Computed values

1. SF₆ on α-quartz SiO₂(0001) with 9.7 geminal silanols per nm², associative (non-dissociative) adsorption at 0.70 nm⁻²: r2SCAN+rVV10 minimum non-bonding separation of adsorbate F from surface Si 3.19 Å, largest change in S-F bond length on adsorption 0.011 Å